compound; system; theory; remark; infrared intensity I_⊥ (per cell, field perpendicular to the surface plane) [km/mol]
α-cristobalite SiO2(101) with 4.9 single silanols per nm²; "band of the antisymmetric C-H stretch of CH3 bonded to N (the lower in wavenumber of 2 such; 7 modes per cell) at the reacting site before the step O-Mo(NMe2)3* → O-MoH(NMe2)2* + MeN=CH2 (earlier: Mo(NMe2)4 binds at O-H and loses NMe2 as HNMe2), 1.6 nm² cell"; r2SCAN+rVV10; not checked against measurements; 160